* hydroxylated α-Al2O3(0001), with 15.3 bridging OH per nm², reaction O-H* + Al(iPr)3 → O-Al(iPr)2* + C3H8 (first ligand exchange), 1.37 nm² cell: r2SCAN+rVV10 length of the newly formed Al–O bond in the product 1.89 Å